Computed values

- HfAlNbN3 (P-3m1), P-3m1 order with 0% unlike pairs: RPA@r2SCAN ΔEf -1.3 eV/atom
- rock-salt LaN (Fm-3m): r2SCAN meta-GGA isotropic shear modulus μ (Hill approximation) 71.75 GPa, Young's modulus (Voigt–Reuss–Hill average) 182.1 GPa, single-crystal elastic constant C11 222.0 GPa, single-crystal elastic constant C12 85.90 GPa, single-crystal elastic constant C44 74.34 GPa
- Sr2GeO4 (Fddd): DFT (PBEsol) me* 0.39 m_0
- GdNiBi2 (P4/nmm): MGGAC net magnetic moment μ 1.8 μB/atom
- SrCuO2 (Cmmm): N12 cell volume per atom 13 Å³ per atom
- YPd2Zn (P63/mmc): HSE06 hybrid DFT N(E) within ~0.2 eV of EF 0.370 states/eV per atom
- Ti3CoBi (P21/m): SG4 N(E) within ~0.2 eV of EF 1.137 states/eV per atom
- Gd4PtHg2Ga (Pmmm), -2.25% uniaxial strain along [010]: SevenNet-l3i5 (machine-learned potential) wavenumber of the lowest-lying optical phonon at the Brillouin zone centre (negative if imaginary) 14.01 cm⁻¹
- InSc2BSb4 (P-4m2): DFT-LDA calculated energy band gap 0.0 eV
- Cd5Mg3S7Te (Cm): DFT (PBEsol) direction-averaged hole mass mh (harmonic mean) 0.469 m_0
- TiMoCo (P3m1): r2SCAN meta-GGA mass density 7.741 g/cm^3, mean nearest-neighbour (NN) spacing 2.594 Å, length of lattice vector a 2.780 Å, cell parameter along the c axis 6.498 Å, Ti-site bond length averaged over the 12 nearest neighbours 2.752 Å
- CH7P7O4 (Pc), -1% biaxial strain in the (100) plane: HISS (remark: doubtful: the result may have an error that comes from the set-up or the analysis) me* 2.42 m_0
- Hf3ScP2 (P-4m2): HSE06 hybrid DFT (remark: doubtful: it includes the strain energy of another functional's geometry) ΔEf -0.9 eV/atom
- C12H12Se4 (C2/m), at 4.5 GPa: HSE06+D3 calculated energy band gap 2.0 eV
- In5Br4I (C2/m), +3.6% shear strain between [001] and [010]: HSE06 hybrid DFT calculated energy band gap 1.7 eV
- SrBi2TiO6 (R3), at 12 GPa: HSE06 hybrid DFT cell volume per atom 13 Å³ per atom
- Ge3Nb3N4O6 (Amm2): SevenNet-0 (machine-learned potential) (remark: without LO-TO splitting) highest phonon wavenumber at q = 0 (without LO–TO splitting) 660 cm⁻¹
- TiTaMn4 (F-43m): WC N(E) within ~0.2 eV of EF 1.299 states/eV per atom, spin polarization near the Fermi level 20.42 %, max. atomic spin moment ms 0.803 μB
- SnB2ZrO6 (R-3): MACE-MPA-0 (machine-learned potential) compression modulus 103 GPa
- VSn3S6Se2 (C2): SevenNet-l3i5 (machine-learned potential) compression modulus 33 GPa
- Rh7Tl (Fm-3m): r2SCAN meta-GGA cell volume per atom 15 Å³ per atom
- Si4H11NO2Te (Pmn21): rVV10 ΔEf -0.1 eV/atom
- Rh3Zn2 (R-3m): optPBE-vdW calculated energy band gap 0.0 eV
- V8Ga4BC3 (R3m), -0.8% biaxial strain in the (0001) plane: r2SCAN meta-GGA length of lattice vector a 5.776 Å, cell parameter along the c axis 19.57 Å, mass density 6.463 g/cm^3, mean nearest-neighbour (NN) spacing 2.182 Å, distance from gallium to the closest atom in its first coordination shell 2.684 Å, longest Ga bond length in the first coordination shell 3.249 Å
- Zr2HfS2Se4 (P3m1), +1.5% biaxial strain in the (0001) plane: LDA (VWN) calculated energy band gap 0.4 eV
- Au4In3Sb (Cmmm): HSE06 hybrid DFT calculated energy band gap 0.0 eV
- CrRu5 (Cmmm): DFT (PBEsol) N(E) within ~0.2 eV of EF 1.200 states/eV per atom
- Ca2IrRhZn4 (Amm2): r2SCAN meta-GGA length of lattice vector a 7.069 Å, cell length b 4.164 Å, cell parameter along the c axis 10.26 Å, mass density 7.003 g/cm^3, mean nearest-neighbour (NN) spacing 2.633 Å
- Cd3ZnSSe3 (P3m1), -0.75% uniaxial strain along [1-100]: DFT (PBEsol) calculated energy band gap 0.5 eV
- BaZrN2 (R-3m): DFT (PBEsol) cell volume per atom 15 Å³ per atom
- Pd2Bi (Cmc21): MACE-MPA-0 (machine-learned potential) wavenumber of the lowest-lying optical phonon at the Brillouin zone centre (negative if imaginary) 32.40 cm⁻¹
- Zn4S2SeTe (P3m1), +2% uniaxial strain along [0001], other dimensions held: r2SCAN meta-GGA mean nearest-neighbour (NN) spacing 2.413 Å, distance from sulfur to the closest atom in its first coordination shell 2.345 Å, longest S bond length in the first coordination shell 2.415 Å